Task: estimate the SevenNet-l3i5 (machine-learned potential) result for monoclinic InHf2Te4 (space group P2/m) ([010] axis strained uniaxially by +2%).
Answer: volume 35.1 Å3/atom

Task: estimate the r²SCAN+D3(BJ) result for monoclinic Pt2Zr3Se10 (space group C2/m).
Answer: volume 24.3 Å3/atom